Computed values

| Formula | Symmetry | Theory | Highest zone-centre vibration of the computed cell [cm⁻¹] |
|---|---|---|---|
| CaMgInZn₃ | I4/mmm, tetragonal | PET-OMAD-S (machine-learned potential) | 215.3 |